First-principles data

When Cu<sub>3</sub>Hg<sub>2</sub>Be<sub>2</sub>Ga<sub>3</sub>Te<sub>10</sub> (C2, no. 5) is calculated with r2SCAN+rVV10, the heat of formation is -0.30 eV per atom.

We ran r²SCAN on Mg2HfZrN4 (R-3m) and found that its heat of formation is -1.63 eV per atom.